Crystal & Case & Theory & Remark & Result \\
\hline
amorphous InGaZnO4 with a low mass density of 5.53 g cm⁻³ & In atom (with a share of the trapped electrons; neighbours O at 2.15, 2.16, 2.21 and 2.23 Å; nearest metal In at 2.89 Å; 2.04 Å from the defect) at an O vacancy (charge 0; the missing O was bonded to 2 In and 1 Ga; nearest metals In at 1.9 Å, In at 2.0 Å, Ga at 2.9 Å, Zn at 3.9 Å and Zn at 4.0 Å) & r²SCAN & not checked against measurements; a learned potential made the glass; with the core hole its sign may differ & initial-state In 1s binding-energy shift (relative to its element's mean in the defect-free film) 0.19 eV; initial-state In 1s binding-energy shift (relative to the same atom without the defect) 0.24 eV \\
gas-phase reaction Si(CH3)3(OC(CH3)(CHC(CH3)(O))) → Si(CH3)3(OC(CH3)(CHCO)) + CH3 & - & r2SCAN+rVV10//PBE0-D3(BJ) & - & reaction enthalpy at 298 K 324.7 kJ/mol \\
hexagonal boron nitride & W substitutional on B (W_B) & DD-RSH-CAM & - & zero phonon line (hole capture at charge 0) 3.90 eV; relaxation energy (hole capture at charge 0) 0.83 eV; mean phonon energy (hole capture at charge 0) 100 meV; lower bound on the Huang Rhys factor (hole capture at charge 0) 8.2; classical barrier to nonradiative capture (hole capture at charge 0) 2.86 eV; emission peak if radiative (hole capture at charge 0) 3.07 eV \\
reaction TiF4* + Si* → TiF3* + SiF* on Si-terminated C54-TiSi2(111) & - & RPBE//rev-vdW-DF2 & the surface itself rearranges; the saddle is only one stage's, and another may be higher; DFT didn't follow the whole path & activation barrier from the separately adsorbed reactants 0.73 eV \\
gas-phase dissociative electron attachment e⁻ + Ti(OMe)3(SMe) → Ti(OMe)2(SMe) + OCH3⁻ & - & r2SCAN-D4//ωB97X-D3(BJ) & not checked against measurements & thermochemical threshold energy at 0 K 2.76 eV \\
the aqueous cleavage of the Ge-Si bond of Ge(SiH3)(OH)2-SiH3 (a cluster model of SiGe) by F⁻ & no further explicit waters, etchant at 1 mol/L, associative path & r2SCAN-D4/SMD//B3LYP-D4 & this method missed its lab check; with so few waters the separated reactants lie too high, so the etchant seems too reactive; ωB97M-V's barriers for Ge and SiGe are far above those from measured etch rates & Gibbs energy barrier at 25 °C (largest rise from the reactants or any minimum reached first) 74.4 kJ/mol; log10 of the Eyring rate per bond in s⁻¹ (25 °C, 1 mol/L of etchant) -0.2 \\
a shorted capacitor of wurtzite Zn0.67Mg0.33O (0001) between Ti-ended TiN(111) electrodes & 8 cation planes thick, ordered alloy with zigzag chains of the rarer cation, rock-salt TiN strained to fit the film, single domain & r2SCAN+rVV10 & not checked against measurements; the electrode is strained by up to 6.1%; an interface reacted; carriers spilled into the film in r2SCAN+rVV10, so barriers and fields reflect a pinned band edge, not the interface & out-of-plane polarization in the film's middle as a share of the bulk's 105 % \\
N(CH3)3* -> CH3N(CH2)CH3* + H* on γ-TiAl(110) with Al termination & - & optB88-vdW//rev-vdW-DF2 & the same calculation in rev-vdW-DF2 missed its lab check & activation barrier from the adsorbed reactant 1.64 eV; energy of the transition state relative to the gas-phase reactant 0.52 eV \\